{"formula": "SnZrWTe6", "sg": "P3m1", "xc": "PET-OMat-S (machine-learned potential)", "remark": "doubtful: it includes the strain energy of another functional's geometry", "formation energy [eV/atom]": -0.2}
{"formula": "Sn3Pb5Se7Te", "sg": "Pm", "xc": "rev-vdW-DF2", "formation energy [eV/atom]": -0.5}
{"formula": "Fe2CoNi5", "sg": "Pmmm", "xc": "DFT-PBE", "remark": "doubtful: it includes the strain energy of another functional's geometry", "formation energy [eV/atom]": -0.1}
{"formula": "RbScSiO4", "sg": "P63", "xc": "MACE-MPA-0 (machine-learned potential)", "formation energy [eV/atom]": -3.0}
{"formula": "NbTiMo2Si8", "sg": "Pm", "xc": "DFT-PBEsol", "formation energy [eV/atom]": -0.4}
{"formula": "Al3ScN4", "sg": "P-43m", "xc": "AM05", "formation energy [eV/atom]": -1.3}
{"formula": "Fe2BSb", "sg": "P21", "xc": "MACE-MPA-0 (machine-learned potential)", "formation energy [eV/atom]": 0.2}
{"formula": "Rb2K2Cr2O5", "sg": "P21/c", "xc": "PBE+U", "formation energy [eV/atom]": -1.8}
{"formula": "CaBe3O8", "sg": "R-3", "xc": "DFT (LDA)", "formation energy [eV/atom]": -1.8}
{"formula": "MgHg4O5", "sg": "R3m", "xc": "DFT-PBE", "formation energy [eV/atom]": -0.6}
{"formula": "SrBi2Te4", "case": "2D sheet", "xc": "DFT-PBEsol", "formation energy [eV/atom]": -0.6}
{"formula": "CaPbTi2O6", "sg": "P4/mmm", "xc": "DFT-PBE", "formation energy [eV/atom]": -2.7}